Simulation summary

formula & symmetry & method & result \\
\hline
Hf2V3Ir & R-3m & PBEsol with spin–orbit coupling & Eliashberg coupling constant λ 0.21; proportion of the total e-ph coupling strength λ carried by the three lowest-lying branches 14 %; superconducting Tc 0.00 K; Tc^aniso 0.00 K; phonon-enhanced Sommerfeld coefficient 8.6 mJ/(K² mol of formula units); D(EF) including both spins 0.50 per eV per atom \\
La2Ir2Cu & Immm, no. 71 & PBEsol with spin–orbit coupling & Eliashberg coupling constant λ 0.62; proportion of the total e-ph coupling strength λ carried by the three lowest-lying branches 49 %; superconducting Tc 1.6 K; Tc^aniso 1.7 K; Tc^McMillan 1.7 K; Allen–Dynes Tc 1.8 K \\